DFT results

| formula | symmetry | functional | formation energy [eV atom⁻¹] |
|---|---|---|---|
| CuAgCdSiSe2Te2 | C2 | PET-OMat-S (machine-learned potential) | -0.26 |